| formula | symmetry | case | theory | remark | ΔH_f [eV atom⁻¹] |
|---|---|---|---|---|---|
| Br1 Hf1 P1 Pb1 | - | nanosheet | LDA | doubtful: it includes the strain energy of another functional's geometry | -0.71 |
| WGeSi2O8 | Pm | - | PBE | - | -2.09 |
| ordered Ga0.5Al0.5Sb | Cm | - | PBEsol | - | -0.10 |
| Al1 Ga1 O3 | I4/mcm | - | SCAN | - | -2.28 |
| Ba1 O6 Sr1 Ti2 | Pm | - | PBE | - | -3.13 |
| LiV2Bi3O8 | Cm | - | PBE+U | - | -1.85 |
| Co1 Rh1 | P3m1 | - | PBEsol | - | 0.08 |
| Si1 Zn1 Zr1 | P-62m | - | TPSS | doubtful: it includes the strain energy of another functional's geometry | -0.56 |
| Ca1 O9 Sr2 Ta3 | P4/mmm | - | PW91 | doubtful: it includes the strain energy of another functional's geometry | -2.93 |
| C1 N1 Nb1 Ru1 | P3m1 | - | WC | doubtful: it includes the strain energy of another functional's geometry | -0.30 |
| Ca1 O6 Pb1 Sn1 Zr1 | F-43m | - | PBEsol | - | -2.38 |
| Pt3In5Al | P3m1 | - | PBEsol | - | -0.52 |
| Bi1 F12 Li2 Sb1 | P-1 | - | PW91 | doubtful: it includes the strain energy of another functional's geometry | -2.34 |
| FePtCo6 | Cmcm | - | PET-OMat-S (machine-learned potential) | - | -0.02 |
| Mo1 Nb1 Se6 V2 | R3 | - | PBEsol | doubtful | -0.61 |
| As4 Co3 Rh3 V1 | P-6m2 | - | PBE | - | -0.28 |
| O6 Sc1 Sn2 Ta1 | P4/mmm | - | LDA | - | -2.59 |
| NaLaMoO5 | P4/nmm | - | r²SCAN | doubtful: it includes the strain energy of another functional's geometry | -2.68 |
| WNbSe2Te2 | P3m1 | - | rev-vdW-DF2 | - | -0.46 |
| Ag9 In2 Sn1 | P-3m1 | - | PBEsol | - | -0.05 |
| Ag5 Cl2 P1 S4 | Amm2 | - | TPSS | doubtful: it includes the strain energy of another functional's geometry | -0.21 |
| TiAlC2 | P4/mmm | - | PBE | - | -0.09 |
| beta-Y2Si2O7 | C2/m | - | revTPSS | doubtful: it includes the strain energy of another functional's geometry | -3.28 |
| C1 N1 Nb1 V1 | R3m | - | PBE | - | -0.78 |
| TaMoTe4 | - | sheet | LDA | doubtful: it includes the strain energy of another functional's geometry | -0.18 |
| InB6As7 | Fmm2 | - | PBE+D3(BJ) | - | 0.52 |
| Al5 Ta1 | P6_322 | - | LAK | - | -0.19 |
| Bi1 Ga2 In1 O6 | P-3m1 | - | LAK | doubtful: it includes the strain energy of another functional's geometry | -1.85 |
| Nb1 Si6 Ta1 V1 | P2 | - | SevenNet-l3i5 (machine-learned potential) | - | -0.48 |
| ordered W0.5Mo0.5S2 | - | nanosheet | LAK | doubtful: it includes the strain energy of another functional's geometry | -0.88 |
| B1 Sb2 Sc1 | Amm2 | - | PBE | doubtful: it includes the strain energy of another functional's geometry | 0.14 |
| ZrAl3-type Pd3In | I4/mmm | started as I4/mmm (form 1) | PBE | doubtful: it includes the strain energy of another functional's geometry | -0.42 |